Simulation summary

## Tl3(BH4)Br2 (space group P3m1)
G0W0 from r2SCAN, before the exciton results
computed QP gap E_g (G₀W₀, no e–h interaction): 4.25 eV

## beta-GaS (space group P63/mmc)
G0W0 from r2SCAN, before the exciton results
computed QP gap E_g (G₀W₀, no e–h interaction): 3.03 eV

## elpasolite ScKCs₂Cl₆
G0W0 from r2SCAN, before the exciton results
computed QP gap E_g (G₀W₀, no e–h interaction): 7.69 eV